interstitial O near the interface of Al2O3 on cation-terminated In0.5Ga0.5As(001), 0.7 Å into the In0.5Ga0.5As from interface 2, the lower cation-terminated (001) face of In0.5Ga0.5As against Al2O3, bonded to 1 As + 1 In at charge +2, bonded to 1 Al + 1 Ga + 1 In at charge -2 by r2SCAN meta-GGA (remark: one site in one model; shallow levels aren't counted) => q (E_VBM ≤ EF ≤ E_CBM, In0.5Ga0.5As) 0.00 e